Calculated properties

Compound & Symmetry & Functional & Result \\
\hline
BaLa3Sb2 & P4/nmm & PBE & total magnetic moment per atom 0.00 μB/atom \\
La1 Li1 P1 & P6$_3$/mmc & BEEF-vdW & maximum local moment m$_{max}$ 0.20 μB; spontaneous magnetization 0.11 T; unsigned degree of spin polarisation at E$_F$ 7 %; energy change from FM to the most stable non-FM ordering 9 meV per magnetic atom \\